Simulation summary

Crystal	Symmetry	System	Method	Remark	Result
Pb2SeTe(11-20)	R-3m	thickness t = 4.4 Å	DFT (LDA)	-	mean distance to the closest neighbouring atom 2.838 Å; geometric slab thickness excluding atomic radii 2.238 Å; minimum nearest-neighbour distance 2.789 Å
matlockite-type BaFI(100)	P4/nmm	thickness t = 9.2 Å	DFT-PBEsol	-	mean distance to the closest neighbouring atom 2.875 Å; geometric slab thickness excluding atomic radii 7.295 Å; minimum nearest-neighbour distance 2.544 Å
FeCo2	-	(0001) film, about 12 Å thick ({111} on the underlying cubic axes), with Pt for the outermost Co	DFT-PBE	-	mean distance to the closest neighbouring atom 2.496 Å; distance between the outermost atomic planes 10.71 Å; shortest interatomic distance between a substituted site and the remainder of the film 2.682 Å
Sr2ZrTiO6(100)	I4/m	thickness t = 5.6 Å	DFT-PBEsol	-	mean distance to the closest neighbouring atom 2.002 Å; geometric slab thickness excluding atomic radii 4.772 Å; minimum nearest-neighbour distance 1.762 Å
Ag2CuSn(100)	Pmn2_1	thickness t = 4.6 Å	DFT-PBEsol	-	mean distance to the closest neighbouring atom 2.747 Å; geometric slab thickness excluding atomic radii 2.515 Å; minimum nearest-neighbour distance 2.731 Å
NiPSeS2	-	two-dimensional structure	DFT-PBE	not the ground state	mean distance to the closest neighbouring atom 2.171 Å; distance between the outermost atomic planes 3.290 Å; lattice parameter along the a axis 5.929 Å; lattice parameter b 10.35 Å; mean S NN distance 2.069 Å; mean Se NN distance 2.224 Å
MgS2	R-3m	(11-20) surface, 9.8 Å film	DFT-PBEsol	-	mean distance to the closest neighbouring atom 2.235 Å; geometric slab thickness excluding atomic radii 7.945 Å; minimum nearest-neighbour distance 2.087 Å
Hf5CN4(110)	I4/m	thickness t = 10.2 Å	DFT-PBE	-	mean distance to the closest neighbouring atom 2.180 Å; geometric slab thickness excluding atomic radii 9.150 Å; minimum nearest-neighbour distance 2.072 Å
ZrPtSi(110)	F-43m	thickness t = 6.4 Å	DFT-PBEsol	-	mean distance to the closest neighbouring atom 2.526 Å; geometric slab thickness excluding atomic radii 4.429 Å; minimum nearest-neighbour distance 2.446 Å
Hf3ZrN4(010)	C2/m	thickness t = 8.0 Å	DFT (r2SCAN)	-	mean distance to the closest neighbouring atom 2.159 Å; geometric slab thickness excluding atomic radii 6.521 Å; minimum nearest-neighbour distance 2.088 Å
TiNbRu4Al2	R-3m	(10-10) surface, 3.7 Å film	DFT-PBEsol	-	mean distance to the closest neighbouring atom 2.445 Å; geometric slab thickness excluding atomic radii 2.631 Å; minimum nearest-neighbour distance 2.222 Å
In4AlN2Sb3(11-20)	R3m	thickness t = 4.1 Å	DFT-PBE	-	mean distance to the closest neighbouring atom 2.343 Å; geometric slab thickness excluding atomic radii 3.412 Å; minimum nearest-neighbour distance 2.104 Å
W3Ge2Si4(010)	C2/m	thickness t = 4.6 Å	DFT-PBE	-	mean distance to the closest neighbouring atom 2.564 Å; geometric slab thickness excluding atomic radii 3.055 Å; minimum nearest-neighbour distance 2.512 Å
KMnS2	C2/c	(001) surface, 9.7 Å film	DFT-PBE	-	mean distance to the closest neighbouring atom 2.447 Å; geometric slab thickness excluding atomic radii 9.050 Å; minimum nearest-neighbour distance 2.111 Å
D023 zirconium trialuminide(100)	I4/mmm	thickness t = 6.0 Å	DFT-PBE	-	mean distance to the closest neighbouring atom 2.840 Å; geometric slab thickness excluding atomic radii 4.217 Å; minimum nearest-neighbour distance 2.806 Å
IrSbS(100)	Pmn2_1	thickness t = 9.6 Å	DFT (LDA)	-	mean distance to the closest neighbouring atom 2.359 Å; geometric slab thickness excluding atomic radii 7.830 Å; minimum nearest-neighbour distance 2.200 Å
IrNi3	R-3m	(11-20) surface, 7.8 Å film	DFT-PBE	-	mean distance to the closest neighbouring atom 2.437 Å; geometric slab thickness excluding atomic radii 6.504 Å; minimum nearest-neighbour distance 2.371 Å
zirconium diselenide(100)	Pca2_1	thickness t = 6.7 Å	DFT-PBEsol	-	mean distance to the closest neighbouring atom 2.544 Å; geometric slab thickness excluding atomic radii 5.474 Å; minimum nearest-neighbour distance 2.447 Å
NiCdSn2(10-10)	P-3m1	thickness t = 11.0 Å	DFT-PBEsol	-	mean distance to the closest neighbouring atom 2.601 Å; geometric slab thickness excluding atomic radii 9.578 Å; minimum nearest-neighbour distance 2.537 Å
Na6ZnSn2(010)	C2/m	thickness t = 8.1 Å	DFT-PBEsol	-	mean distance to the closest neighbouring atom 2.910 Å; geometric slab thickness excluding atomic radii 5.980 Å; minimum nearest-neighbour distance 2.535 Å
ZrTa4C5	C2/m	(100) surface, 13.7 Å film	DFT-PBEsol	-	mean distance to the closest neighbouring atom 2.135 Å; geometric slab thickness excluding atomic radii 12.55 Å; minimum nearest-neighbour distance 2.002 Å
rock-salt tantalum carbide(110)	-	thickness t = 7.9 Å	DFT-PBE	-	mean distance to the closest neighbouring atom 2.155 Å; geometric slab thickness excluding atomic radii 6.352 Å; minimum nearest-neighbour distance 2.096 Å
L10 NiAu(110)	-	thickness t = 8.3 Å	DFT-PBE	-	mean distance to the closest neighbouring atom 2.616 Å; geometric slab thickness excluding atomic radii 6.342 Å; minimum nearest-neighbour distance 2.589 Å
anatase-type iridium oxide(110)	-	thickness t = 8.2 Å	DFT (r2SCAN)	-	mean distance to the closest neighbouring atom 1.923 Å; geometric slab thickness excluding atomic radii 7.025 Å; minimum nearest-neighbour distance 1.876 Å
MoSeTe	R3m	two-dimensional structure, 1 monolayer	PBE+D3(BJ)	-	mean distance to the closest neighbouring atom 2.600 Å; distance between the outermost atomic planes 3.498 Å; lattice parameter along the a axis 3.392 Å
Ni2AuBi(110)	Fm-3m	thickness t = 6.7 Å	DFT-PBEsol	-	mean distance to the closest neighbouring atom 2.629 Å; geometric slab thickness excluding atomic radii 4.875 Å; minimum nearest-neighbour distance 2.571 Å
lithium metaborate(010)	P2_1/c	thickness t = 10.9 Å	DFT (r2SCAN)	-	mean distance to the closest neighbouring atom 1.486 Å; geometric slab thickness excluding atomic radii 8.973 Å; minimum nearest-neighbour distance 1.313 Å
Bi3SbSeTe5	Pm	two-dimensional structure, 2 monolayers	PBE+D3(BJ)	-	mean distance to the closest neighbouring atom 3.009 Å; distance between the outermost atomic planes 17.68 Å; average interlayer spacing 10.07 Å
Sn4S5Se3	Pm	two-dimensional structure, 2 monolayers	PBE+D3(BJ)	-	mean distance to the closest neighbouring atom 2.611 Å; distance between the outermost atomic planes 9.296 Å; average interlayer spacing 5.960 Å
V2CO	R-3m	(11-20) surface, 4.4 Å film	DFT (LDA)	-	mean distance to the closest neighbouring atom 1.956 Å; geometric slab thickness excluding atomic radii 3.028 Å; minimum nearest-neighbour distance 1.922 Å
Zn5S3Se2(11-20)	R3m	thickness t = 5.7 Å	DFT (LDA)	-	mean distance to the closest neighbouring atom 2.279 Å; geometric slab thickness excluding atomic radii 4.327 Å; minimum nearest-neighbour distance 2.217 Å
CoNiAl2(110)	P4/mmm	thickness t = 4.1 Å	DFT-PBE	-	mean distance to the closest neighbouring atom 2.473 Å; geometric slab thickness excluding atomic radii 2.188 Å; minimum nearest-neighbour distance 2.469 Å